DFT results

HISS predicts that Cu on Y's site in cubic Y2O3 (space group Ia-3) (on the Y site with 6 O neighbours at a mean 2.28 Å, net spin 2 μB at charge 0 and 1 μB at charge -1, in a metastable form at charge -1) has a total mass-weighted distortion ΔQ (0/-1) of 3.05 amu^½ Å and a maximum atomic displacement between charge states 0 and -1 of 0.40 angstrom. r²SCAN predicts that C on Si's site next to F on C's site in 4H-SiC (space group P63mc) (on the hexagonal site of Si and the quasi-cubic site of C, net spin 1 μB at charge 0 and 0 μB at charge -1) has a total mass-weighted distortion ΔQ (0/-1) of 1.12 amu^½ Å and a maximum atomic displacement between charge states 0 and -1 of 0.22 angstrom. r²SCAN predicts that Ni on Zr's site in monoclinic ZrO2 (space group P21/c) (net spin 2 μB at charge 0 and 1 μB at charge -1) (remark: the same atoms are lower as another defect; the spin is unsure) has a total mass-weighted distortion ΔQ (0/-1) of 2.34 amu^½ Å and a maximum atomic displacement between charge states 0 and -1 of 0.16 angstrom. DD-r²SCAN gives Mn_B in cubic BN (total spin moment of 3 μB in the +1 charge state and 4 μB in the 0 charge state, with a metastable structure in the +1 charge state) a total mass-weighted distortion ΔQ (+1/0) of 0.90 amu^½ Å and a maximum atomic displacement between charge states +1 and 0 of 0.11 angstrom. r²SCAN predicts that W_i in monoclinic HfO2 (space group P21/c, #14) (net magnetization 0 μB (q = +2), 1 μB (q = +1)) has a total mass-weighted distortion ΔQ (+2/+1) of 6.29 amu^½ Å and a maximum atomic displacement between charge states +2 and +1 of 0.35 angstrom. r²SCAN gives P on Si's site next to P on Si's site in alpha-quartz SiO2 (space group P3221) (net spin 1 μB at charge +1 and 0 μB at charge 0) (remark: one charge is never the lowest (negative U)) a total mass-weighted distortion ΔQ (+1/0) of 4.26 amu^½ Å and a maximum atomic displacement between charge states +1 and 0 of 0.62 angstrom. HISS predicts that a vacancy of O next to interstitial H in HfZrO4 (space group Pc) (on the O site with 1 Hf + 2 Zr neighbours at a mean 2.11 Å, net spin 0 μB at charge +1 and 1 μB at charge 0) (remark: one charge is never the lowest (negative U)) has a total mass-weighted distortion ΔQ (+1/0) of 2.12 amu^½ Å and a maximum atomic displacement between charge states +1 and 0 of 0.17 angstrom. r²SCAN predicts that C on O's site in MgO (space group Fm-3m) (net spin 1 μB at charge +3 and 2 μB at charge +2, in a metastable form at charge +2) (remark: it has rearranged away from the named sites; one charge is never the lowest (negative U)) has a total mass-weighted distortion ΔQ (+3/+2) of 2.58 amu^½ Å and a maximum atomic displacement between charge states +3 and +2 of 0.33 angstrom. DD-r²SCAN predicts that Pb_Cd in zinc-blende CdTe (space group F-43m, #216) (net magnetization 1 μB (q = +1), 0 μB (q = 0)) has a total mass-weighted distortion ΔQ (+1/0) of 3.15 amu^½ Å and a maximum atomic displacement between charge states +1 and 0 of 0.10 angstrom. r²SCAN gives a nearest-neighbor Ca_Ga–Mn_Ga pair in wurtzite GaN (net magnetization 3 μB (q = 0), 4 μB (q = -1)) a total mass-weighted distortion ΔQ (0/-1) of 1.19 amu^½ Å and a maximum atomic displacement between charge states 0 and -1 of 0.13 angstrom. HSE gives an interface-adjacent O interstitial in the Al2SiO5/GaN(0001) heterostructure (0.4 Å into the amorphous Al2SiO5 from interface 2, the N face, (000-1), of GaN against Al2SiO5, bonded to 1 H + 1 N at charge 0, bonded to 2 Al at charge -2) (remark: one site in one model; includes a wider rearrangement of the stack; the defect moves or rebonds away from this site; this method missed its lab check; includes rebonding) a mass-weighted distortion ΔQ (0/-2) of 17.4 amu^½ Å. r²SCAN predicts that Hg_Ge in rutile GeO2 (space group P42/mnm, #136) (net magnetization 1 μB (q = +1), 2 μB (q = 0)) (remark: one charge would lose its carrier to a band) has a total mass-weighted distortion ΔQ (+1/0) of 1.01 amu^½ Å and a maximum atomic displacement between charge states +1 and 0 of 0.08 angstrom.